Calculated properties

With r2SCAN, we obtain for the (100) surface of Co2PtNi3Al6 [P2/m] (18.3 Å film) a mean density of states in a window of roughly ±0.2 eV centred on EF of 0.378 states/eV per atom, a spin polarization near the Fermi level of 0.56 % and a maximum spin magnetic moment on a single atom of 1.274 Bohr magnetons.

Calculations on the neutral B vacancy (V(B)) (site 1 of 5) in monoclinic Al3B5N5P3 [Cm] (32-atom cell, chemical potentials of the pure elements) with vdW-DF-cx (remark: doubtful: it includes the strain energy of another functional's geometry) yield a formation energy E_f of 3.9 eV.

With HSE06, we obtain for the orthorhombic Bi2CaO4 (010) surface [Fdd2] (8.9 Å thin film) an electron affinity (EA) of 2.2 eV.

With r2SCAN, we obtain for monoclinic Ru2Zr3Si4 [C2/m] a mean atomic volume of 16 Å³/atom.

With optB88-vdW, we obtain for a substitutional In impurity at the Pd site (In(Pd)) (next to 4 Ag, 2 Nb and 6 Pd) in tetragonal Ag2Pd5Nb [I4/mmm] (sublattice concentration 1/20) a mean density of states in a window of roughly ±0.4 eV centred on EF of 0.501 states/eV per atom.

With HSE06, we obtain for Mo substituting for S in GaS [R-3m] (1 in 14) a net spin magnetization integrated over the cell of 2 Bohr magnetons and a maximum spin magnetic moment on a single atom of 1.832 Bohr magnetons.

Calculations on Ti3ZnC [R-3m] with SG4 yield a mean density of states in a window of roughly ±0.4 eV centred on EF of 0.610 states/eV per atom.

With LDA, we obtain for the (10-10) surface of KPbBi [P63mc] (12.0 Å film) a work function φ of 3.6 eV.

Calculations on neutral antisite Zr on the vanadium sublattice (Zr(V)) in rhombohedral Ni3VZr2 [R-3m] (24-atom cell, chemical potentials of the pure elements) with r2SCAN yield a formation energy E_f of 0.5 eV.

With r2SCAN, we obtain for monoclinic YbHO2 [P21/m] a Voigt–Reuss–Hill shear modulus of 70.66 GPa, a Young's modulus (Voigt–Reuss–Hill average) of 180.0 GPa, an isotropic Poisson ratio (VRH) of 0.274, a longitudinal sound speed in the polycrystalline material of 5.206 km s⁻¹, a transverse wave speed cT in a polycrystalline solid of 2.907 km s⁻¹ and a ΘD (elastic) of 443.8 K.

Calculations on Rb2CuAuCl2Br4 [I4/mmm] with PBEsol yield an electron effective mass of 0.23 mₑ.

With PBEsol, we obtain for a substitutional Hf impurity at the Ta site (Hf(Ta)) in tetragonal Pt2MnTa [P4/mmm] (sublattice concentration 1/8) a ΔE_sub of -0.9 eV.

Calculations on a substitutional Pb impurity at the Ga site (Pb(Ga)) in monoclinic GaIn2Se3 [C2/m] (sublattice concentration 1/6) with HSE06+D3(BJ) (remark: doubtful: it includes the strain energy of another functional's geometry) yield a ΔE_sub of 1.3 eV.

With SevenNet-l3i5 (machine-learned potential), we obtain for triclinic Hf3Lu4O12 [P-1] a ΔEf of -3.7 eV atom⁻¹.

With vdW-DF2, we obtain for monoclinic SrGe2O5 [C2/c] a calculated largest spacing between adjacent energy levels near the Fermi level of 2.493 eV and a calculated energy of the lowest unoccupied state relative to the highest occupied state of 2.493 eV.

With HISS, we obtain for the monoclinic V2Ga2O7 (010) surface [C2/m] (4.3 Å thin film) a magnetization M of 0.2 Bohr magnetons per atom.

Calculations on a neutral S vacancy (4-fold site) in MgTa2S4 [Imm2] (35-atom cell, from the pure elements) with MACE-MPA-0+D3(BJ) (machine-learned potential) yield a formation energy E_f of 3.8 eV.

Calculations on tetragonal Cr4W [I4/m] with MACE-MPA-0 (machine-learned potential) yield a K0 of 259 GPa.

Calculations on cubic AlCoIrHf [F-43m] with PBEsol yield a mean atomic volume of 15 Å³/atom.

Calculations on a neutral Sb-on-As antisite (site 2 of 4) in Ga8PAs4Sb3 [Cm] (32-atom cell) with r2SCAN yield a calculated largest spacing between adjacent energy levels near the Fermi level of 0.457 eV and a calculated energy of the lowest unoccupied state relative to the highest occupied state of 0.457 eV.

Calculations on a substitutional Ce impurity at the Sr site (Ce(Sr)) in orthorhombic SnSrO3 [Imma] (25% Ce substitution) with PBEsol yield a cell parameter a of 5.768 Å, a lattice parameter b of 8.135 Å, a c-axis lattice parameter of 5.805 Å and a relative change in mean atomic volume of 2.919 %.

With MACE-MPA-0 (machine-learned potential), we obtain for a neutral Mg vacancy (site 1 of 3) in Mg3GaAlN4 [Cc] (36-atom cell, from the pure elements) (remark: doubtful: a label or description may not fit the structure that was computed) a formation energy E_f of 2.0 eV.

With r2SCAN, we obtain for a (110) film of RhPt2Ni2Al5 (about 8 Å thick (on the ordered crystal's own axes), with Ir for the outermost Pt) a work function φ of 4.8 eV.

With r2SCAN, we obtain for the (010) surface of Mg2Ta2O7 [P-1] (5.1 Å film) a calculated smallest direct gap of 4.598 eV.